First-principles data

We ran DFT-LDA on an AgHgSI(010) slab (space group No. 19) (11.3 Å film) and found that its theoretical electronic band gap is 1.60 eV. We ran DFT (PBEsol) on a Cu2SiTe3(100) slab (space group No. 44) (8.4 Å film) and found that its mean density of states in a window of roughly ±0.2 eV centred on E_F is 0.236 states/eV per atom. When the (100) surface of ZrTiSn (space group P4/nmm) (9.9 Å film) is calculated with r2SCAN meta-GGA, the WF is 3.93 eV. We ran OFR2 on a V5Al2(100) slab (space group No. 12) (13.7 Å film) and found that its mean density of states in a window of roughly ±0.2 eV centred on E_F is 1.020 states/eV per atom. When an orthorhombic beryllium silicon nitride(100) slab (10.0 Å film) is calculated with DFT (PBEsol), the E_vac − E_CBM is 3.42 eV. When an indium-on-mercury substitution in MgHgZnSe3 (space group No. 156) (1 in 4) is calculated with PET-OMat-S+D3(BJ) (machine-learned potential), the substitution energy is -0.40 eV. When SrAu2Ga (space group No. 194) is calculated with DFT (PBEsol), the lowest zone-center optical phonon frequency (negative if imaginary) is 37.22 cm-1. We ran r2SCAN meta-GGA on neutral antisite germanium on the phosphorus sublattice in La6GeP2Te3 (space group No. 2) (36-atom cell) and found that its mean density of states in a window of roughly ±0.4 eV centred on E_F is 0.344 states/eV per atom. When Zr3Co2Ag (space group No. 123) is calculated with EAM (force field), the cell volume per atom is 17.5 A^3/atom. When Sr2Sb2O2Te3 (space group No. 12) is calculated with MACE-MPA-0+D3(BJ) (machine-learned potential), the formation energy is -1.48 eV atom⁻¹. We ran DFT (PBEsol) on SrMg3Cu (space group P21/m) and found that its cell volume per atom is 24.1 A^3/atom. We ran PBEsol+SOC on a platinum-on-zinc substitution in wurtzite-derived zinc silicon nitride (1 in 8) and found that its total spin magnetic moment of the cell is 1.903 μB, its maximum local spin moment is 0.967 μB and its maximum absolute local orbital moment is 0.403 μB. When Y5RhPd4 (space group No. 123) is calculated with PET-OMat-S (machine-learned potential) (remark: without LO-TO splitting), the maximum zone-center phonon frequency (no LO-TO splitting) is 190 cm-1. When an Y8RuCu2(110) slab (space group No. 12) (9.6 Å film) is calculated with r2SCAN meta-GGA, the average nearest-neighbor distance is 2.761 Å, the film thickness measured between the outermost atomic centers is 9.113 Å and the shortest interatomic distance is 2.628 Å. We ran DFT (PBEsol) on BaSrMg2Co2Ga4 (space group No. 123) and found that its mean density of states in a window of roughly ±0.4 eV centred on E_F is 0.553 states/eV per atom. When PdFeCl4 (space group No. 82) is calculated with SCAN, the maximum local spin moment is 3.671 μB.